Computed values

PBEsol+D3(BJ) gives MgHgS2 (space group P3m1) an energy of formation of -0.88 eV per atom.
BEEF-vdW predicts that CaHgAl4Ge2 (space group R-3m) has an energy of formation of -0.08 eV per atom.
rSCAN gives SnMg5Se4Te2 (space group P3m1) (remark: doubtful: it includes the strain energy of another functional's geometry) an energy of formation of -1.09 eV per atom.
DFT-r2SCAN gives Ba2Lu2O5 (space group C2/m) an energy of formation of -3.36 eV per atom.
DFT-PBEsol gives Mn3Fe3Ga2 (space group Pmmm) an energy of formation of -0.07 eV per atom.
DFT-HSE06 predicts that La2Au6Al (space group P-3m1) has an energy of formation of -0.69 eV per atom.
DFT-PBEsol predicts that Cu6In2SnSb (space group P-6m2) has an energy of formation of 0.08 eV per atom.
DFT-HSE06 gives Ba2N6IBr (space group Pm) an energy of formation of -0.79 eV per atom.